First-principles data

compound; symmetry; system; theory; remark; result
triclinic CaSi₂O₅; -; mobile electrons; r2SCAN with spin–orbit coupling; -; "Seebeck coefficient at 300 K and a carrier concentration of 1e+18 cm⁻³ -396 uV/K; Seebeck coefficient at 300 K and a carrier concentration of 1e+19 cm⁻³ -206 uV/K; Seebeck coefficient at 300 K and a carrier concentration of 1e+20 cm⁻³ -65 uV/K"
rhombohedral Nd(HCO₂)₃ (neodymium formate); R3m; -; r²SCAN; -; highest polar longitudinal optical phonon frequency 3041 cm-1
monoclinic Zn₂(BO₃)(OH); P2₁; -; r²SCAN; -; "longitudinal e_max 0.78 C m⁻²; longitudinal d_max 8.5 pC/N; max. shear d coefficient 14.5 pC/N; magnitude of the hydrostatic piezoelectric coefficient dh 13.2 pC/N; longitudinal piezoelectric g constant maximised over direction 167 mV m/N; max. thickness-mode k² 8.2 %"
cubic Cd₃BeS₄; P4̄3m; -; r²SCAN; signs depend on the cell's orientation; SHG tensor component d14 10.6 pm/V